Calculated properties

Calculations on a surface Zn atom (bonded to 2 O and 2 F, and to O of the adsorbate; 1.0 Å below the adsorbate-free surface's top heavy atom) beside intact adsorbed RuO4 on fluorinated hexagonal (wurtzite) ZnO(10-10) with a surface F density of 11.9 nm⁻² (areal coverage of 0.75 per square nanometer) with HSE06 ΔSCF on r²SCAN+rVV10 geometries (remark: its lab check passed, but had no case like this; the surface is metastable, as it has a lower form; its calibration, in a metal, may not carry over) yield a Zn 2p3/2 binding energy (referenced to the vacuum level of the adsorbate-free surface, calibrated to one measured line) of 1028.25 eV.